Calculated properties

aqueous-phase hydrolysis of the Si-O linkage by H3O⁺ in the Si(OSiH3)(OH)2-OSiH3 cluster representing SiO2, 2 added explicit waters, c(etchant) = 1 mol/L, along the associative path
functional: ωB97M-V/SMD//B3LYP-D4
remark: this method missed its lab check; probably too high, as the hydronium must stay beside the bond
E_el(reactant complex) − E_el(separated reactants): -31.5 kJ/mol
ΔE_elec of TS1 (Si–O formation, H transfer) vs. separated reactants: 19.9 kJ/mol
E_elec rel. to isolated reactants (INT, adduct): 11.0 kJ/mol
electronic energy of the second transition state (Si–O bond breaking with hydrogen transfer) with respect to the isolated reactants: 22.6 kJ/mol
electronic energy of the post-reactive complex measured from the reactants at infinite separation: -14.9 kJ/mol